DFT results

We ran r2SCAN meta-GGA on La3Au2Sn4 in C2/m and found that its number of electrons in occupied 5d states per La atom is 2.1, its barycentre of the filled part of the La 5d band referenced to the Fermi energy is -2.22 eV, its number of electrons in occupied 4f states per La atom is 0.1, its barycentre of the filled part of the La 4f band referenced to the Fermi energy is -1.75 eV, its number of electrons in occupied 5d states per Au atom is 9.6 and its barycentre of the filled part of the Au 5d band referenced to the Fermi energy is -5.01 eV.

We ran r2SCAN meta-GGA on BaMg2In3 in Cmcm and found that its number of electrons in occupied 5p states per Ba atom is 6.0, its barycentre of the filled part of the Ba 5p band referenced to the Fermi energy is -14.51 eV, its number of electrons in occupied 5s states per In atom is 1.4, its barycentre of the filled part of the In 5s band referenced to the Fermi energy is -5.68 eV, its number of electrons in occupied 5p states per In atom is 2.8 and its barycentre of the filled part of the In 5p band referenced to the Fermi energy is -2.55 eV.

We ran r2SCAN meta-GGA on BaRh5Sb2 in Immm and found that its number of electrons in occupied 5p states per Sb atom is 3.2 and its barycentre of the filled part of the Sb 5p band referenced to the Fermi energy is -4.30 eV.

We ran r2SCAN meta-GGA on Ni4ZnGa in C2/m and found that its number of electrons in occupied 3d states per Ni atom is 8.9, its barycentre of the filled part of the Ni 3d band referenced to the Fermi energy is -1.70 eV, its number of electrons in occupied 3d states per Zn atom is 10, its barycentre of the filled part of the Zn 3d band referenced to the Fermi energy is -7.41 eV, its number of electrons in occupied 4s states per Ga atom is 1.2 and its barycentre of the filled part of the Ga 4s band referenced to the Fermi energy is -7.75 eV.

When Sc2Ti3Ga4 in P21/c is calculated with r2SCAN meta-GGA, the number of electrons in occupied 4p states per Ga atom is 2.6 and the barycentre of the filled part of the Ga 4p band referenced to the Fermi energy is -2.08 eV.

We ran r2SCAN meta-GGA on Ti₂Co₅SiB₂ in P4/mbm and found that its number of electrons in occupied 3d states per Ti atom is 2.9, its barycentre of the filled part of the Ti 3d band referenced to the Fermi energy is -2.61 eV, its number of electrons in occupied 3d states per Co atom is 7.9, its barycentre of the filled part of the Co 3d band referenced to the Fermi energy is -2.59 eV, its number of electrons in occupied 3p states per Si atom is 3.0 and its barycentre of the filled part of the Si 3p band referenced to the Fermi energy is -4.81 eV.

We ran r2SCAN+U on PbMn(SeO₄)₂ in R32 and found that its number of electrons in occupied 4p states per Se atom is 1.4, its mean energy of the filled selenium 4p states measured from the valence band edge is -6.21 eV, its number of electrons in occupied 2p states per O atom is 4.9 and its mean energy of the filled oxygen 2p states measured from the valence band edge is -3.10 eV.

When Pd2Pt2Cu5 in P-1 is calculated with r2SCAN meta-GGA, the number of electrons in occupied 4d states per Pd atom is 9.4, the barycentre of the filled part of the Pd 4d band referenced to the Fermi energy is -2.80 eV, the number of electrons in occupied 5d states per Pt atom is 9.2, the barycentre of the filled part of the Pt 5d band referenced to the Fermi energy is -3.09 eV, the number of electrons in occupied 3d states per Cu atom is 9.8 and the barycentre of the filled part of the Cu 3d band referenced to the Fermi energy is -2.40 eV.

We ran r2SCAN meta-GGA on ZrIrIn in P-62m and found that its number of electrons in occupied 4d states per Zr atom is 3.0, its barycentre of the filled part of the Zr 4d band referenced to the Fermi energy is -2.42 eV, its number of electrons in occupied 5d states per Ir atom is 8.0, its barycentre of the filled part of the Ir 5d band referenced to the Fermi energy is -2.80 eV, its number of electrons in occupied 5s states per In atom is 1.1 and its barycentre of the filled part of the In 5s band referenced to the Fermi energy is -6.44 eV.

When Mn2Zn in I4/mmm is calculated with r2SCAN meta-GGA, the number of electrons in occupied 3d states per Mn atom is 5.7, the barycentre of the filled part of the Mn 3d band referenced to the Fermi energy is -3.35 eV, the number of electrons in occupied 3d states per Zn atom is 9.9 and the barycentre of the filled part of the Zn 3d band referenced to the Fermi energy is -7.57 eV.

We ran r2SCAN meta-GGA on Sc₅Zn₂Te in I4/mcm and found that its number of electrons in occupied 5p states per Te atom is 4.6 and its barycentre of the filled part of the Te 5p band referenced to the Fermi energy is -4.80 eV.

When La2Pd5Sn2 in P4/mmm is calculated with r2SCAN meta-GGA, the number of electrons in occupied 5s states per Sn atom is 1.3, the barycentre of the filled part of the Sn 5s band referenced to the Fermi energy is -8.08 eV, the number of electrons in occupied 5p states per Sn atom is 2.9 and the barycentre of the filled part of the Sn 5p band referenced to the Fermi energy is -2.92 eV.

When IrZnSn₄ in C2/m is calculated with r2SCAN meta-GGA, the number of electrons in occupied 5d states per Ir atom is 8.2, the barycentre of the filled part of the Ir 5d band referenced to the Fermi energy is -3.29 eV, the number of electrons in occupied 3d states per Zn atom is 10, the barycentre of the filled part of the Zn 3d band referenced to the Fermi energy is -8.07 eV, the number of electrons in occupied 5s states per Sn atom is 1.6 and the barycentre of the filled part of the Sn 5s band referenced to the Fermi energy is -7.44 eV.

When BaCeAgSe₂S in Cmcm is calculated with r2SCAN+rVV10, the number of electrons in occupied 4d states per Ag atom is 9.7, the mean energy of the filled silver 4d states measured from the valence band edge is -4.86 eV, the number of electrons in occupied 5p states per Ba atom is 6.0, the mean energy of the filled barium 5p states measured from the valence band edge is -13.73 eV, the number of electrons in occupied 5d states per Ce atom is 1.9 and the number of electrons in occupied 4f states per Ce atom is 1.3.

We ran r2SCAN meta-GGA on AgPbF₆ in P1̄ and found that its number of electrons in occupied 4d states per Ag atom is 9.2, its mean energy of the filled silver 4d states measured from the valence band edge is -2.21 eV, its number of electrons in occupied 6s states per Pb atom is 0.8, its mean energy of the filled lead 6s states measured from the valence band edge is -7.45 eV, its number of electrons in occupied 6p states per Pb atom is 0.6 and its mean energy of the filled lead 6p states measured from the valence band edge is -4.14 eV.

When GdRh₃B in Pm3̄m is calculated with r2SCAN meta-GGA, the number of electrons in occupied 5d states per Gd atom is 2.0, the barycentre of the filled part of the Gd 5d band referenced to the Fermi energy is -2.66 eV, the number of electrons in occupied 4f states per Gd atom is 7.1, the barycentre of the filled part of the Gd 4f band referenced to the Fermi energy is -4.33 eV, the number of electrons in occupied 4d states per Rh atom is 8.3 and the barycentre of the filled part of the Rh 4d band referenced to the Fermi energy is -2.51 eV.

When C₇H₁₄N₂O₄ in P1̄ is calculated with r2SCAN+rVV10, the number of electrons in occupied 2p states per N atom is 3.1 and the mean energy of the filled nitrogen 2p states measured from the valence band edge is -5.87 eV.

When MnNiRhSn in I4̄m2 is calculated with r2SCAN meta-GGA, the number of electrons in occupied 3d states per Mn atom is 5.6, the barycentre of the filled part of the Mn 3d band referenced to the Fermi energy is -3.09 eV, the number of electrons in occupied 3d states per Ni atom is 8.9, the barycentre of the filled part of the Ni 3d band referenced to the Fermi energy is -2.19 eV, the number of electrons in occupied 4d states per Rh atom is 8.5 and the barycentre of the filled part of the Rh 4d band referenced to the Fermi energy is -2.92 eV.

We ran r2SCAN meta-GGA on Sr₂Au₇Sn in P4̄m2 and found that its number of electrons in occupied 5d states per Au atom is 9.8, its barycentre of the filled part of the Au 5d band referenced to the Fermi energy is -4.42 eV, its number of electrons in occupied 5s states per Sn atom is 1.7, its barycentre of the filled part of the Sn 5s band referenced to the Fermi energy is -7.18 eV, its number of electrons in occupied 5p states per Sn atom is 3.0 and its barycentre of the filled part of the Sn 5p band referenced to the Fermi energy is -3.30 eV.

We ran r2SCAN meta-GGA on Sr₃In₃Sn in C2/m and found that its number of electrons in occupied 5p states per Sn atom is 3.1 and its barycentre of the filled part of the Sn 5p band referenced to the Fermi energy is -2.73 eV.

When C17H13AgClN3O4S in P-1 is calculated with r2SCAN+rVV10, the number of electrons in occupied 4d states per Ag atom is 9.8, the mean energy of the filled silver 4d states measured from the valence band edge is -2.24 eV, the number of electrons in occupied 2p states per C atom is 2.6, the mean energy of the filled carbon 2p states measured from the valence band edge is -5.41 eV, the number of electrons in occupied 2p states per O atom is 4.8 and the mean energy of the filled oxygen 2p states measured from the valence band edge is -3.55 eV.

When MnFeCoGa in Pmmm is calculated with r2SCAN meta-GGA, the number of electrons in occupied 3d states per Mn atom is 5.8, the barycentre of the filled part of the Mn 3d band referenced to the Fermi energy is -2.55 eV, the number of electrons in occupied 3d states per Fe atom is 6.8, the barycentre of the filled part of the Fe 3d band referenced to the Fermi energy is -2.74 eV, the number of electrons in occupied 3d states per Co atom is 7.7 and the barycentre of the filled part of the Co 3d band referenced to the Fermi energy is -2.73 eV.

When Sc₄Ti₂Ge₃C₃ in C2/c is calculated with r2SCAN meta-GGA, the number of electrons in occupied 3d states per Sc atom is 1.8, the number of electrons in occupied 3d states per Ti atom is 2.8, the barycentre of the filled part of the Ti 3d band referenced to the Fermi energy is -2.47 eV, the number of electrons in occupied 4s states per Ge atom is 1.5, the barycentre of the filled part of the Ge 4s band referenced to the Fermi energy is -8.39 eV and the number of electrons in occupied 4p states per Ge atom is 3.0.

We ran r2SCAN+U+rVV10 on Cs2RbMn2Cl7 in I4/mmm and found that its number of electrons in occupied 5p states per Cs atom is 6.0, its mean energy of the filled cesium 5p states measured from the valence band edge is -6.53 eV, its number of electrons in occupied 4p states per Rb atom is 6.0, its mean energy of the filled rubidium 4p states measured from the valence band edge is -8.94 eV, its number of electrons in occupied 3d states per Mn atom is 5.2 and its mean energy of the filled manganese 3d states measured from the valence band edge is -2.49 eV.

When Be4B in P4/nmm is calculated with r2SCAN meta-GGA, the number of electrons in occupied 2p states per B atom is 2.7 and the barycentre of the filled part of the B 2p band referenced to the Fermi energy is -4.16 eV.

We ran r2SCAN+rVV10 on Cs₂Pd₂Au in R3̄m and found that its number of electrons in occupied 5p states per Cs atom is 6.0, its barycentre of the filled part of the Cs 5p band referenced to the Fermi energy is -10.33 eV, its number of electrons in occupied 4d states per Pd atom is 9.5, its barycentre of the filled part of the Pd 4d band referenced to the Fermi energy is -2.20 eV, its number of electrons in occupied 5d states per Au atom is 9.7 and its barycentre of the filled part of the Au 5d band referenced to the Fermi energy is -4.07 eV.

We ran r2SCAN meta-GGA on Y2ScHfN4 in P2/m and found that its number of electrons in occupied 4d states per Y atom is 1.6, its barycentre of the filled part of the Y 4d band referenced to the Fermi energy is -3.91 eV, its number of electrons in occupied 3d states per Sc atom is 1.4, its barycentre of the filled part of the Sc 3d band referenced to the Fermi energy is -3.79 eV, its number of electrons in occupied 5d states per Hf atom is 2.1 and its barycentre of the filled part of the Hf 5d band referenced to the Fermi energy is -4.39 eV.

We ran r2SCAN meta-GGA on Mo12Ga2AlSi in Pmmm and found that its number of electrons in occupied 3p states per Al atom is 2.2, its barycentre of the filled part of the Al 3p band referenced to the Fermi energy is -3.29 eV, its number of electrons in occupied 3p states per Si atom is 2.8 and its barycentre of the filled part of the Si 3p band referenced to the Fermi energy is -4.29 eV.

We ran r2SCAN+rVV10 on C₁₂H₁₄N₂OS in P1̄ and found that its number of electrons in occupied 2p states per C atom is 2.7, its mean energy of the filled carbon 2p states measured from the valence band edge is -5.03 eV, its number of electrons in occupied 1s states per H atom is 0.6, its mean energy of the filled hydrogen 1s states measured from the valence band edge is -5.43 eV, its number of electrons in occupied 2p states per O atom is 4.6 and its mean energy of the filled oxygen 2p states measured from the valence band edge is -4.02 eV.

When ZrPdPtZn in F4̄3m is calculated with r2SCAN meta-GGA, the number of electrons in occupied 3d states per Zn atom is 10 and the barycentre of the filled part of the Zn 3d band referenced to the Fermi energy is -7.39 eV.

When Li₁₀PbSi₂O₁₀ in C2/m is calculated with r2SCAN meta-GGA, the number of electrons in occupied 2p states per O atom is 5.3 and the mean energy of the filled oxygen 2p states measured from the valence band edge is -2.35 eV.

We ran r2SCAN+rVV10 on KCeCuCl6 in C2/c and found that its number of electrons in occupied 3p states per K atom is 6.0, its barycentre of the filled part of the K 3p band referenced to the Fermi energy is -12.94 eV, its number of electrons in occupied 5d states per Ce atom is 1.7, its number of electrons in occupied 4f states per Ce atom is 1.2, its barycentre of the filled part of the Ce 4f band referenced to the Fermi energy is -0.75 eV and its number of electrons in occupied 3d states per Cu atom is 9.5.